Calculated properties

Within PET-MAD-S 1.6 (machine-learned potential), KMg4As3 in R-3m (on the lattice of KMg4Sb3) is found to have a lowest optical phonon at the zone centre (negative if imaginary) of 55.51 cm⁻¹.
Within DFT (LDA), SbSeCl in #12 (under biaxial strain of +3% in the (100) plane) is found to have a lowest optical phonon at the zone centre (negative if imaginary) of 48.83 cm⁻¹.
NiSbTe in #156 was studied in optB88-vdW, where its lowest optical phonon at the zone centre (negative if imaginary) equals 93.46 cm⁻¹.
CaF2-type PtAl₂ (under uniaxial strain of -1.2% in the [111] direction) was studied in rev-vdW-DF2, where its lowest optical phonon at the zone centre (negative if imaginary) equals 231.6 cm⁻¹.
Within SevenNet-l3i5 (machine-learned potential), Ni₈Sn in #139 (+3% biaxial (001) strain at constant perpendicular cell length) is found to have a lowest optical phonon at the zone centre (negative if imaginary) of 99.01 cm⁻¹.
Within DFT (PBEsol), Ga₃AsP₂ in #36 is found to have a lowest optical phonon at the zone centre (negative if imaginary) of 59.64 cm⁻¹, a mean lattice thermal conductivity at 300 K of 35.60 W/(m K) and a mean lattice thermal conductivity at 300 K with a single isotope of each element of 36.58 W/(m K).
Within DFT (r2SCAN), Cs2SrMg2S4 in C2/m (+1.6% biaxial strain in the (001) plane, other dimensions held) is found to have a lowest optical phonon at the zone centre (negative if imaginary) of 35.81 cm⁻¹.
Li₂SrTiO₄ in #121 was studied in rigid-ion Morse (force field), where its lowest optical phonon at the zone centre (negative if imaginary) equals 163.5 cm⁻¹.
Within PET-MAD-S 1.6 (machine-learned potential), Ag₅Al in #123 (pressurized to 6 GPa) is found to have a lowest optical phonon at the zone centre (negative if imaginary) of 70.10 cm⁻¹.
β-PbO₂ in #136 (under uniaxial strain of +1.5% in the [100] direction) was studied in DFT (r2SCAN), where its lowest optical phonon at the zone centre (negative if imaginary) equals 52.98 cm⁻¹.
WCuSe₂ in #186 was studied in PET-OMat-S (machine-learned potential), where its lowest optical phonon at the zone centre (negative if imaginary) equals 32.20 cm⁻¹.
Within DFT (r2SCAN), FeCo₃ in #166 is found to have a lowest optical phonon at the zone centre (negative if imaginary) of 73.54 cm⁻¹.
Within MACE-MPA-0 (machine-learned potential), InAl₂As₃ in #119 (in the unit cell of InAl₂P₃) is found to have a lowest optical phonon at the zone centre (negative if imaginary) of 54.86 cm⁻¹.
InGa₅Sb₆ in #156 (under biaxial strain of -3% in the (101̄0) plane) was studied in DFT (PBEsol), where its lowest optical phonon at the zone centre (negative if imaginary) equals 22.06 cm⁻¹.
Ta₃Mn₂Fe in #123 was studied in MACE-MPA-0 (machine-learned potential), where its lowest optical phonon at the zone centre (negative if imaginary) equals 82.35 cm⁻¹.
TaPd in #129 (under biaxial strain of +1.5% in the (001) plane) was studied in PET-OMat-S (machine-learned potential), where its lowest optical phonon at the zone centre (negative if imaginary) equals 120.7 cm⁻¹.
Within DFT (PBEsol), MgGa₄ in #87 is found to have a lowest optical phonon at the zone centre (negative if imaginary) of 80.43 cm⁻¹, a resistivity from phonons at 300 K (in the basal plane) of 13.77 μΩ cm, a resistivity from phonons at 300 K (along c) of 12.32 μΩ cm, an electron-phonon coupling constant λ of 1.172 and an electrons' mean free path at 300 K of 5.728 nm.
La₂PdSi₃ in #25 (under biaxial strain of +1% in the (001) plane) was studied in PET-MAD-S 1.6 (machine-learned potential), where its lowest optical phonon at the zone centre (negative if imaginary) equals 72.30 cm⁻¹.
Within DFT (PBEsol), CoCu2Ag2 in P3m1 (at 16 GPa) is found to have a lowest optical phonon at the zone centre (negative if imaginary) of 101.6 cm⁻¹.
Within DFT (PBEsol), SrInF6 in Fm-3m (on the lattice of CaInF6) is found to have a lowest optical phonon at the zone centre (negative if imaginary) of -82.33 cm⁻¹.
Within PET-OMAD-S (machine-learned potential), Tl₂AlH₅ in #123 is found to have a lowest optical phonon at the zone centre (negative if imaginary) of -71.62 cm⁻¹.
Sr4ZnTl in P4/mmm was studied in hybrid DFT (HSE06), where its lowest optical phonon at the zone centre (negative if imaginary) equals 32.07 cm⁻¹.
InGeTe₂ in #166 (under biaxial strain of +3% in the (0001) plane) was studied in BEEF-vdW, where its lowest optical phonon at the zone centre (negative if imaginary) equals -48.38 cm⁻¹.
Within DFT (PBEsol), Ruddlesden-Popper Ba₂SnO₄ (under uniaxial strain of +2% in the [110] direction) is found to have a lowest optical phonon at the zone centre (negative if imaginary) of 78.43 cm⁻¹, a mean electronic relative permittivity of 4.406 and a long-wavelength refractive index (mean over directions) of 2.099.